EAM (force field) predicts that Co₅Cu₃Fe₂ (P3m1) has a single-crystal elastic constant C44 of 46.16 GPa, a polycrystalline Poisson's ratio ν (Hill average) of 0.346, a polycrystalline longitudinal sound velocity of 5.074 km s⁻¹, an aggregate shear-wave velocity VS of 2.460 km s⁻¹ and an elastic Debye temperature θD of 365.5 K.

PET-OMat-S (machine-learned potential) predicts that Cr₂KO₆Y (P4/mmm) has a single-crystal elastic constant C44 of 89.23 GPa.

PBE gives B1 SSc a single-crystal elastic constant C44 of 34.25 GPa, a polycrystalline Poisson's ratio ν (Hill average) of 0.269, a polycrystalline longitudinal sound velocity of 6.933 km s⁻¹, an aggregate shear-wave velocity VS of 3.895 km s⁻¹ and an elastic Debye temperature θD of 494.8 K.

SevenNet-0 (machine-learned potential) predicts that O₆TiZn₂Zr (R3) has a single-crystal elastic constant C44 of 36.54 GPa, a polycrystalline Poisson's ratio ν (Hill average) of 0.308, a polycrystalline longitudinal sound velocity of 5.344 km s⁻¹, an aggregate shear-wave velocity VS of 2.813 km s⁻¹ and an elastic Debye temperature θD of 410.9 K.

PET-OMat-S (machine-learned potential) gives AlN₂W (P3̄m1) a single-crystal elastic constant C44 of 201.0 GPa, a polycrystalline Poisson's ratio ν (Hill average) of 0.236, a polycrystalline longitudinal sound velocity of 7.370 km s⁻¹, an aggregate shear-wave velocity VS of 4.332 km s⁻¹ and an elastic Debye temperature θD of 677.9 K.

MACE-MPA-0 (machine-learned potential) gives Al₂In₂O₃S₃ (R3) a single-crystal elastic constant C44 of 24.28 GPa.

PET-OMat-S (machine-learned potential) predicts that InN₃Sc₂ (I4/mmm) has a single-crystal elastic constant C44 of 125.0 GPa, a polycrystalline Poisson's ratio ν (Hill average) of 0.231, a polycrystalline longitudinal sound velocity of 7.698 km s⁻¹, an aggregate shear-wave velocity VS of 4.552 km s⁻¹ and an elastic Debye temperature θD of 654.6 K.

PET-OMat-S (machine-learned potential) gives Fe₆Si₆Ta (P6/mmm) (remark: not the ground state) a single-crystal elastic constant C44 of 123.8 GPa, a polycrystalline Poisson's ratio ν (Hill average) of 0.291, a polycrystalline longitudinal sound velocity of 6.451 km s⁻¹, an aggregate shear-wave velocity VS of 3.502 km s⁻¹ and an elastic Debye temperature θD of 507.4 K.

PET-MAD-S 1.6 (machine-learned potential) predicts that rutile HfO2 (P42/mnm) has a single-crystal elastic constant C44 of 109.2 GPa.

SevenNet-0+D3(BJ) (machine-learned potential) predicts that Br₂Li₄S₂Sr (P4/mmm) has a single-crystal elastic constant C44 of 8.93 GPa.

MACE-MPA-0 (machine-learned potential) gives PdPtNi2 (P4mm) a single-crystal elastic constant C44 of 107.0 GPa, a polycrystalline Poisson's ratio ν (Hill average) of 0.331, a polycrystalline longitudinal sound velocity of 4.887 km s⁻¹, an aggregate shear-wave velocity VS of 2.454 km s⁻¹ and an elastic Debye temperature θD of 345.3 K.

PBEsol gives InN₇Sc₄Y₂ (I4mm) a single-crystal elastic constant C44 of 133.0 GPa, a polycrystalline Poisson's ratio ν (Hill average) of 0.220, a polycrystalline longitudinal sound velocity of 8.059 km s⁻¹, an aggregate shear-wave velocity VS of 4.830 km s⁻¹ and an elastic Debye temperature θD of 687.9 K.